Cl$_{3}$GaN$_{2}$ in P6$_{3}$mc / r2SCAN+D4 / ρ 2.19 g/cm3 / E$_{hull}$ (compound itself excluded from the hull) 55 meV per atom
Ba$_{2}$SbTe in I4$_{1}$/amd, ISPIN = 1 / DFT (r2SCAN) / ρ 4.65 g/cm3 / crystal binding energy relative to isolated atoms 3.72 eV/atom
BiAu3Br6 in R-3 / r2SCAN+D4 / average volume per atom 30.3 A^3/atom
intermetallic Sc$_{2}$Pt$_{3}$Sn$_{3}$ in P6$_{3}$/mcm / DFT (r2SCAN) / enthalpy of formation -0.88 eV/atom
ordered Sr$_{0.5}$Ca$_{0.5}$Al in Amm2 / DFT (r2SCAN) / average volume per atom 31.4 A^3/atom
FeAl3O6 in R-3 / r2SCAN+U (remark: the magnetic order is undecided) / maximum local magnetic moment 3.94 μ_B / J$_{s}$ 0.65 T / energy by which FM order is favored over the best competing order -0.1 meV per magnetic atom
lithium europium antimonide LiEuSb in P6$_{3}$/mmc / DFT (r2SCAN) / enthalpy of formation -1.10 eV/atom
Fe$_{2}$VO$_{4}$ (vanadium ferrite) in P2/m / DFT (r2SCAN) / maximum local magnetic moment 3.73 μ_B / J$_{s}$ 1.14 T / absolute spin polarisation at the Fermi level 100 % / energy by which FM order is favored over the best competing order -97 meV per magnetic atom [measured: Fe2VO4 (spinel, Fd-3m): saturation moment per atom = 0.103 μB (4.2 K)]
scandium chromium iron silicide ScCrFeSi$_{2}$ in Cmme / DFT (r2SCAN) / energy by which FM order is favored over the best competing order -40 meV per magnetic atom
FFeO$_{4}$Se in C2/c / DFT (r2SCAN) / maximum local magnetic moment 3.94 μ_B / J$_{s}$ 0.00 T / energy by which FM order is favored over the best competing order -82 meV per magnetic atom
NaSc2O2N in P-3m1 / DFT (r2SCAN) / ρ 3.80 g/cm3 / E$_{hull}$ (compound itself excluded from the hull) 2 meV per atom / crystal binding energy relative to isolated atoms 6.07 eV/atom
LaO$_{3}$ in Cmcm / DFT (r2SCAN) / average volume per atom 13.5 A^3/atom
lanthanum gold telluride LaAuTe in P$\bar{6}$2m / DFT-PBE / calculated minimum vertical gap between the valence and conduction bands 0.73 eV
Mg4SiN4 in P-43m / DFT (r2SCAN) / enthalpy of formation -0.44 eV/atom
BaCaCl2F2 in P4mm / hybrid DFT (HSE06) / calculated band gap E$_{g}$ 6.52 eV
AgNiCoF6 in Cccm / r2SCAN+U / magnetic moment per atom 0.00 μB per atom